amorphous In-Ga-Zn oxide (In:Ga:Zn = 3:1:2), Ga atom (neighbours O at 1.84, 1.85 and 1.89 Å; H at 1.55 Å; nearest metal Ga at 3.00 Å; 1.55 Å from the defect) at an O vacancy holding one H (charge -1; as H on metal; the missing O was bonded to 2 In and 1 Ga; nearest metals Ga at 1.8 Å, In at 2.2 Å, In at 2.4 Å, Ga at 3.4 Å and Zn at 3.5 Å) by HSE06 on r2SCAN geometries (remark: such values missed their lab check; a learned potential made the glass; it may ionize in a larger cell; metals trap two of the electrons, and in HSE06 such forms are almost never as stable as charge +1) => gallium-71 quadrupolar coupling C_Q -23.6 MHz, quadrupolar asymmetry 0.24
amorphous SiO₂ with 4.1 OH per 100 Å² of surface, reaction O-[C3H9Si]* + Ru(acac)2(CO)2 → O-Ru(acac)(CO)2* + [C3H9Si]acac (Ru(acac)2(CO)2 = bis(acetylacetonato)dicarbonylruthenium) at a full inhibitor layer of (dimethylamino)trimethylsilane (bound by SiMe3(NMe2) + H* → SiC3H9* + C2H7N; 2.8 per nm²), less one molecule per cell,, surface cell area 1.45 nm², p = 10 Pa by transition-state theory on HSE06-D3(BJ)//r2SCAN+rVV10 (remark: not checked against measurements; a higher saddle may lie on the way; crowded by its periodic images; one patch of a glass that a learned potential made; the slab has a lower form; with estimated vibrations) => log10(net TOF / s⁻¹) at 150 °C, without competing reactions -33.4, log10(net TOF / s⁻¹) at 250 °C, without competing reactions -27.7, log10(net TOF / s⁻¹) at 350 °C, without competing reactions -23.9
α-aluminum oxide (space group R-3c), C_Al center, charge 0, spin 1/2, about C3 symmetry, nucleus: Al with 6 O at 1.76 to 2.19 Å, 2.95 Å from the atom with the most spin, mean of 3 alike by PBEsol on HSE06 geometries (remark: the sign means little, as η is near 1) => ²⁷Al quadrupolar coupling constant -7.89 MHz
molybdenum phosphide (space group P-6m2), WC structure, under uniaxial tensile stress along [2-1-10] by DFT-r2SCAN => bond distance r_Mo–P (bond with the largest elongation, ε_tensile = 0%) 2.453 Å, bond distance r_Mo–P (bond with the largest elongation, ε_tensile = 1%) 2.459 Å, bond distance r_Mo–P (bond with the largest elongation, ε_tensile = 2.5%) 2.467 Å, bond distance r_Mo–P (bond with the largest elongation, ε_tensile = 5%) 2.481 Å, bond distance r_Mo–P (bond with the largest elongation, ε_tensile = 7.5%) 2.496 Å, bond distance r_Mo–P (bond with the largest elongation, ε_tensile = 10%) 2.511 Å
the gas-phase dissociative ionization e⁻ + PH(NMe2) → PH⁺ + NMe2 + 2 e⁻ by B2GP-PLYP-D3(BJ)//ωB97X-D3(BJ) (remark: not checked against measurements) => thermodynamic energy threshold E_thr at 0 K 12.97 eV
XeF2 adsorbed on amorphous HfO2 with 6.7 OH per nm², coverage 0.84 per nm², intact by rev-vdW-DF2//r2SCAN+rVV10 (remark: not checked against measurements; one small patch, and a learned potential made the glass; at best metastable, as a reacted form is lower in r2SCAN+rVV10) => adsorption energy (negative if bound) -0.56 eV
interstitial-type H defect near the boundary of non-crystalline Al₂O₃ on non-crystalline InGaZnO₄, 5.2 Å from interface 2 in a-Al₂O₃, bonded to 1 O for q = +1 and to 3 Al for q = -1 by DFT-HSE06 (remark: one site in one model; one charge is only metastable; its depth differs with its charge; this method missed its lab check) => (+1/-1) charge transition level above the a-InGaZnO₄ VBM 3.88 eV, (+1/-1) charge transition level below the CBM of amorphous InGaZnO₄ -1.26 eV, (+1/-1) charge transition level above the a-Al₂O₃ VBM 3.57 eV, (+1/-1) charge transition level below the CBM of amorphous Al₂O₃ 1.87 eV
wurtzite aluminum nitride, Nᵢ–Hᵢ pair, lowest-energy configuration for each charge state by DD-r2SCAN (remark: not checked against measurements) => transition level ε(0/2-) measured from the VBM 4.90 eV, rate of change with pressure of ET − EV for the (0/-2) level 4 meV/GPa, linear pressure coefficient of E_CBM − ε(0/-2) 40 meV/GPa
amorphous Ga2O3, Ga atom (bonded to 5 O; 3.66 Å from the defect) at interstitial H (charge -1; as H on metal; nearest metals Ga at 1.6 Å, Ga at 1.9 Å, Ga at 2.8 Å, Ga at 2.9 Å and Ga at 2.9 Å) by DFT-r2SCAN (remark: not checked against measurements; a learned potential made the glass; usually not the lowest form at this charge; without the cell's charged background, about 0.2 eV higher per unit of positive charge; with the core hole its sign may differ) => Ga 1s binding energy shift in the initial-state approximation, relative to the Ga mean in the pristine film -0.25 eV, initial-state ΔBE(Ga 1s) vs. the same atom without the defect -0.18 eV
hcp osmium, r2SCAN lattice parameters and atomic positions by r2SCAN with spin–orbit coupling + Boltzmann transport with a constant relaxation time (remark: the same calculation in r2SCAN missed its lab check on Hall coefficients for a constant mean free path; the mean Hall coefficient's sign depends on the scattering that is assumed) => 295 K ordinary Hall coeff. (low field, B along a, − for electrons, + for holes) 0.108 ×10⁻¹⁰ m³/C, weak-field ordinary Hall constant at 295 K for a c-axis field (positive if hole-like) -0.414 ×10⁻¹⁰ m³/C, orientation-averaged normal Hall coefficient at 295 K (low field, negative for n-type conduction) -0.066 ×10⁻¹⁰ m³/C
tetragonal MoSi₂(110)/TiN(111) CSL heterointerface (N-terminated TiN) with interstitial B, A = 0.71 nm² per solute, coincidence lattice of 4:9 surface meshes, azimuthal rotation 0.1°, TiN strained by 0.9% and 0.6% by DFT-r2SCAN (remark: this method missed its lab check; an idealized interface, with no sites tried inside the TiN; the fracture surfaces are metastable) => change in Griffith work of interfacial separation per solute atom (Rice-Wang, negative if embrittling), solute on the TiN fracture surface -0.95 eV, change in Griffith work of interfacial separation due to the solute, per unit area, solute on the TiN free surface after cleavage -0.21 J m-2
cyclo-C(CH₂CH₃)CH₂CH₂CH₂CH adsorbed on the Ni/Si-terminated NiSi(111) surface by RPBE//rev-vdW-DF2 (remark: the same calculation in rev-vdW-DF2 missed its lab check) => adsorption energy E_ads (negative = bound) -0.22 eV, E_f (vs. CH₄(g), H₂(g)) 6.58 eV
the gas-phase dissociative electron attachment e⁻ + Se(OEt)2 → Se(OEt)⁻ + OEt by PBE0-D3(BJ)//ωB97X-D3(BJ) (remark: not checked against measurements; a structure keeps a stray imaginary mode) => thermodynamic energy threshold E_thr at 0 K 0.49 eV
dissociative electron attachment to gas-phase MgF(OH) producing MgF⁻ and OH by CCSD(T)//ωB97X-D3(BJ) (remark: not checked against measurements) => thermodynamic energy threshold E_thr at 0 K 3.33 eV
low-density non-crystalline InGaZnO₄ (mass density 5.53 g/cm³), O atom (bonded to 2 Ga and 1 Zn at 1.82 to 1.96 Å), non-defective cell, melt-quench realization 5 by HSE06 on r2SCAN geometries (remark: such values missed their lab check; a learned potential made the glass) => ¹⁷O NMR quadrupolar coupling parameter C_Q 5.28 MHz
H/Si(110) (H-capped everywhere but the reacting site), band of the Si-H stretch of SiH bonded to three Si (2 modes per cell) at the reacting site before the step SiH3Cl(g) → SiH3* + Cl* (at two bonded surface atoms (bare Si and bare Si)), cell area 1.3 nm² by DFT-PBEsol => intensity-weighted average harmonic wavenumber 2082 1/cm
interstitial Pt inside the layer in free-standing monolayer 2H-MoS2 by DFT-HSE06 (remark: a charge is only barely stable) => stable defect charge q (EF = midgap) 0.00 e, upper end of the range of stable charges 2 e, lowest thermodynamically stable charge state -1 e
the gas-phase reaction Si(NEt2)4 + NH3 → Si(NH2)(NEt2)3 + HNEt2 by PBE0-D3(BJ) => absolute value of the TS imaginary frequency 948 1/cm, N···H separation in the TS structure for the bond undergoing scission 1.363 Å, Si···N separation in the TS structure for the bond undergoing scission 1.947 Å, RTS(N-H) for bond formation 1.193 Å, RTS(Si-N) for bond formation 2.088 Å
CF₂ on clean Cu(111), adsorbed without dissociation, 1.14/nm² by r2SCAN+rVV10 => deformation energy of the substrate 0.08 eV, molecular deformation energy on adsorption 0.06 eV, ΔE_int of the deformed adsorbate and slab -1.81 eV, E_ads,nl (nonlocal dispersion part of the adsorption energy) -0.21 eV, change in zero-point energy upon adsorption 0.04 eV, highest normal-mode wavenumber of the adsorbate in the harmonic approximation 1046 1/cm
single Ti dopant replacing a host atom 4.6 Å under the Nb(110) surface by rev-vdW-DF2 (remark: this method missed its lab check on pure metals) => Ti_Nb defect formation energy with chemical potentials from solid Ti and solid Nb 0.06 eV
one F atom replacing one O atom in amorphous In-Ga oxide (In:Ga atomic ratio 3:1), fourfold oxygen site, In–O bonds of 2.15, 2.16, 2.17 and 2.21 Å before substitution, εF at the CBM, ½F₂ and ½O₂ as references by HISS (remark: a learned potential made the glass; not checked against measurements; one site in one model) => energy required to form the defect in charge state +1 -0.24 eV
zinc-blende GaP (space group F-43m), interstitial W by DFT-r2SCAN => minimum W–Ga interatomic distance in charge state +2 2.52 Å, minimum W–Ga interatomic distance in charge state +1 2.49 Å, minimum W–Ga interatomic distance in charge state 0 2.48 Å
a Si dangling bond (backed by three O) with added H near the interface of nitrided SiO2 on Si0.75Ge0.25(110) strained to Si, 6.1 Å into the amorphous SiO2 from interface 1 by DFT-HSE06 (remark: one site in one model; shallow levels aren't counted; a lower structure may be missing) => stable charge from the valence band maximum to the conduction band minimum of Si₀.₇₅Ge₀.₂₅ 0.00 e
amorphous hydrogenated silicon nitride (SiN:H) with 20 atomic percent hydrogen (simulation cell Si₄₄N₆₂H₂₆), reaction Si-N + NH3 → Si-NH2 + H-N of one molecule with one Si-N bond, in the pre-reactive complex formed at one typical 1.71 Å bond, where the Si to be attacked has 4 N neighbours in the host and the leaving N binds 3 Si at 111° and 131° to that bond by r2SCAN+rVV10 (remark: the glass is a bond-switching model) => Bader charge on Si at the site of attack 3.10 e, Bader effective charge of the departing N atom -2.32 e, Bader charge q of the N from the incoming molecule -1.27 e, atoms-in-molecules (AIM) net charge of the transferred hydrogen 0.44 e